## GeSnO3 (Pm-3m, cubic)
SevenNet-l3i5 (machine-learned potential) results
volume: 13 Å³/atom

## NaAg2 (Fd-3m, cubic)
vdW-DF-cx results
remark: without LO-TO splitting
top optical phonon: 233 cm-1